DFT results

F5K9P4V2 [I4mm, tetragonal] / r2SCAN / formation energy: -1.7 eV per atom
scandium iridium gold antimonide Sc2IrAuSb2 [I-42d, tetragonal] / PBE / formation energy: -0.9 eV per atom